## trigonal AgAl3Ti2 in P3m1, Mn dopant on a Ti site (MnTi) (site 2 of 2), site fraction 1/8
PBEsol results
ΔE_sub: 0.44 eV

## hexagonal CSn3Zr5 in P63/mcm, Pb dopant on a Sn site (PbSn), site fraction 1/12
PET-MAD-S 1.6 (machine-learned potential) results
ΔE_sub: 0.65 eV

## MoIr3 in P63/mmc, Sr substituting for Mo, 1 in 6
r2SCAN results
ΔE_sub: 3.06 eV

## TiWPt2Si4 in P4/mmm, Ta substituting for Ti, 1 in 4
AM05 results
remark: doubtful: it includes the strain energy of another functional's geometry
ΔE_sub: 0.76 eV

## FeSi-type AlPd, Ru dopant on a Pd site (RuPd), site fraction 1/16
OFR2 results
ΔE_sub: 0.99 eV

## UAs in Pm-3m, Si substituting for As, 1 in 16
LDA results
ΔE_sub: 1.16 eV

## cubic FeIr3 in Pm-3m, Cd dopant on a Fe site (CdFe), site fraction 1/8
PBEsol results
remark: doubtful
ΔE_sub: 1.22 eV

## B20 nickel monosilicide, Hf dopant on a Ni site (HfNi), site fraction 1/16
PET-OMat-S (machine-learned potential) results
ΔE_sub: 0.62 eV